Simulation summary

[OFR2] Ti₃Rh (space group Pm3̄n): enthalpy of formation = -0.41 eV/atom
[PET-OMAD-S (machine-learned potential)] NaAgTe (space group P4/nmm) (remark: without LO-TO splitting): highest-frequency Γ mode without LO–TO splitting = 144 cm^-1
[r2SCAN+rVV10] Cd₃Mg₃S₂Se₄ (space group P3m1): effective mass of electrons = 0.19 m_e
[rVV10] Hf₃S₄Te₂ (space group C2/m), +2% (100) biaxial strain: average volume per atom = 27.4 Å^3/atom